Simulation summary

[ωB97M-V//r2SCAN+rVV10 with a CCSD(T) cluster correction] Si(111), with one H on each top Si atom, etch step (*Si)SiBr3 + HF(g) + H2O(g) → *SiH + H2O(g) + SiBr3F(g) (HF breaking the last Si-Si back bond, with H2O as the proton's relay), 1.15 nm² cell (remark: r2SCAN+rVV10 missed its lab check on barriers; a higher saddle may lie on the way; the saddle covers only a later part of the step): E(TS) − E(adsorbed state) = 2.36 eV, transition-state energy relative to the separated reactants = 1.67 eV
[r2SCAN + a Boltzmann size-effect model] D0a AlCu3, upper face (111), I along [10-1], single grain, diffuse surfaces (p = 0), lattice parameters with a less than b (remark: not checked against measurements; its bulk resistivity comes from a calculation that missed its lab check): resistivity at 295 K for a film thickness of 5 nm = 10.7 μΩ-cm, resistivity at 295 K for a film thickness of 10 nm = 7.73 μΩ-cm, resistivity at 295 K for a film thickness of 20 nm = 6.09 μΩ-cm